First-principles data

According to DFT-HSE06, Ta5W2 (space group C2/m, monoclinic) has a softest optical mode frequency at q = 0 (negative if unstable) of 99.87 cm⁻¹.

According to DFT-r2SCAN, Ba2CdWO6 (space group Fm-3m, cubic) (cell parameters taken from Ba2MnWO6) has a softest optical mode frequency at q = 0 (negative if unstable) of -98.56 cm⁻¹.

At the DFT-PBEsol level, U3Os2NiAl3 (space group P-62m, hexagonal) shows a softest optical mode frequency at q = 0 (negative if unstable) of 68.02 cm⁻¹.

At the PET-OMAD-S (machine-learned potential) level, Ag4SeO5 (space group I4/m, tetragonal) shows a softest optical mode frequency at q = 0 (negative if unstable) of 39.82 cm⁻¹.

According to DFT-r2SCAN, rock-salt ScN (space group Fm-3m) (+1% biaxial strain in the (001) plane, other dimensions held) has a softest optical mode frequency at q = 0 (negative if unstable) of 275.0 cm⁻¹.

At the MACE-MPA-0 (machine-learned potential) level, CdAlNO (space group Pmc21) shows a softest optical mode frequency at q = 0 (negative if unstable) of 59.94 cm⁻¹.

According to DFT-HSE06, Sr3Ga (space group P4/mmm) has a softest optical mode frequency at q = 0 (negative if unstable) of 51.49 cm⁻¹.

At the r2SCAN+D3(BJ) level, C3H6N8O6 (space group P-1, triclinic) shows a softest optical mode frequency at q = 0 (negative if unstable) of 40.26 cm⁻¹.

At the Stillinger-Weber (force field) level, Hg2Zn2S3Te (space group R3m) shows a softest optical mode frequency at q = 0 (negative if unstable) of 33.46 cm⁻¹.

At the DFT-HSE06 level, Mg2PdAl (space group P63/mmc, hexagonal) shows a softest optical mode frequency at q = 0 (negative if unstable) of 87.37 cm⁻¹.

According to PET-OMat-S (machine-learned potential), PdPt2SbTe (space group P21/m, monoclinic) has a softest optical mode frequency at q = 0 (negative if unstable) of 45.05 cm⁻¹.

According to PET-OMat-S (machine-learned potential), Ca3Ga4Pb2 (space group C2/m, monoclinic) has a softest optical mode frequency at q = 0 (negative if unstable) of 30.80 cm⁻¹.

At the PET-OMat-S (machine-learned potential) level, TiTaRu2Al4 (space group P4mm, tetragonal) shows a softest optical mode frequency at q = 0 (negative if unstable) of 109.5 cm⁻¹.

According to MACE-MPA-0 (machine-learned potential), Sr3Bi2O8 (space group R-3m) has a softest optical mode frequency at q = 0 (negative if unstable) of -113.7 cm⁻¹.

At the DFT-PBEsol level, Mn2AlZn (space group P4/mmm, tetragonal) shows a softest optical mode frequency at q = 0 (negative if unstable) of 188.5 cm⁻¹.

At the r2SCAN+rVV10 level, Co2Ir4GaAl (space group P4/mmm, tetragonal) shows a softest optical mode frequency at q = 0 (negative if unstable) of 83.69 cm⁻¹.

According to MACE-MPA-0 (machine-learned potential), CdTiVO4 (space group Cm) has a softest optical mode frequency at q = 0 (negative if unstable) of -58.57 cm⁻¹.

According to MACE-MPA-0 (machine-learned potential), Fe3Ir2Ni5 (space group P3m1, trigonal) has a softest optical mode frequency at q = 0 (negative if unstable) of 30.50 cm⁻¹.

At the DFT-PBEsol level, IrNi3Cu2 (space group P-3m1, trigonal) shows a softest optical mode frequency at q = 0 (negative if unstable) of 94.97 cm⁻¹.

At the PET-OMat-S+D3(BJ) (machine-learned potential) level, Ga5Al3Se7S (space group P3m1) shows a softest optical mode frequency at q = 0 (negative if unstable) of 13.37 cm⁻¹.

At the MACE-MPA-0 (machine-learned potential) level, Zr4InBi (space group Cmmm, orthorhombic) shows a softest optical mode frequency at q = 0 (negative if unstable) of 45.90 cm⁻¹.

According to DFT-PBEsol, ordered Mg0.25Zn0.75Se (space group P-43m, cubic) has a softest optical mode frequency at q = 0 (negative if unstable) of 67.90 cm⁻¹, an orientationally averaged electronic relative permittivity εr,∞ of 6.649, a static refractive index n(0) averaged over directions of 2.579 and a birefringence (ne − no) of 0.000.

According to PET-OMat-S (machine-learned potential), Mg2Fe3Al (space group R-3m) has a softest optical mode frequency at q = 0 (negative if unstable) of 124.4 cm⁻¹.

According to PET-OMat-S (machine-learned potential), V12Cr2SiGe (space group Fm-3) has a softest optical mode frequency at q = 0 (negative if unstable) of 158.9 cm⁻¹.